Calculated properties

Me-amd release from adsorbed SiI2N(C(CH3)(NCH3))(CH3) to give adsorbed Me-amd and adsorbed SiI2 on Ni/Si-terminated NiSi(010) (axes b < a < c), Me-amd: N,N'-dimethylacetamidinate | rev-vdW-DF2 | nitrogen-silicon distance in the activated complex (bond being broken): 2.83 Å | magnitude of the TS imaginary frequency with the slab atoms held fixed: 122 cm-1 | net QTAIM charge on the adsorbate in the transition state: -1.46 e | zero-point energy correction to the forward activation energy: -0.06 eV